Simulation summary

Task: estimate the r²SCAN result for orthorhombic RhO2H (Pnnm).
Answer: E_form -1.02 eV/atom

Q: What does r²SCAN+U give for Ca3Mn2O7 (Cmc21)?
A: The E_form is -2.68 eV/atom.

Experiment gives Fe2P (P-62m) a formation enthalpy of -161 kJ/mol (298 K).
Q: What does GGA-PBE give for hexagonal Fe2P (P-62m)?
A: The E_form is -0.47 eV/atom.

Q: What does r²SCAN+U+rVV10 give for monoclinic MnK2I6 (P21/c)?
A: The E_form is -0.95 eV/atom.